Calculations on La<sub>2</sub>Rh<sub>2</sub>SiGeN<sub>2</sub> (Imma) (7.5 GPa) with BEEF-vdW yield an electronic density of states near the Fermi level (within about 0.4 eV) of 0.369 states/eV per atom.